Formula, Symmetry, Theory, Electronic density of states near the Fermi level (within about 0.4 eV) [states/eV per atom]
Sc3Pd2In3, P-62m, HISS, 0.443